First-principles data

scalar-relativistic r2SCAN run on As–Sn pair (neutral atoms, isolated), lowest state found, V(r)/(Z_1Z_2e²/4πε_0r) (remark: not checked against measurements) finished: screening function φ(1.3 Å) = 0.00258, screening function φ(1.4 Å) = 0.00177, screening function φ(1.5 Å) = 0.00119, screening function φ(1.6 Å) = 0.000755, screening function φ(1.8 Å) = 0.000197, screening function φ(2 Å) = -9.04e-05
scalar-relativistic r2SCAN run on an isolated pair of neutral Kr and Rh atoms, lowest electronic state found, the interaction energy over the bare nuclei's repulsion (remark: not checked against measurements) finished: screening function φ(1.3 Å) = 0.00268, screening function φ(1.4 Å) = 0.00187, screening function φ(1.5 Å) = 0.00129, screening function φ(1.6 Å) = 0.000891, screening function φ(1.8 Å) = 0.000394, screening function φ(2 Å) = 0.000153
scalar-relativistic r2SCAN run on Li–Tc pair (neutral atoms, isolated), lowest state found, V(r)/(Z_1Z_2e²/4πε_0r) (remark: not checked against measurements) finished: screening function φ(0.35 Å) = 0.150, screening function φ(0.4 Å) = 0.122, screening function φ(0.45 Å) = 0.0987, screening function φ(0.5 Å) = 0.0805
scalar-relativistic r2SCAN run on Sc–As pair (neutral atoms, isolated), lowest state found, V(r)/(Z_1Z_2e²/4πε_0r) (remark: not checked against measurements) finished: screening function φ(2 Å) = -0.000384, screening function φ(2.2 Å) = -0.000606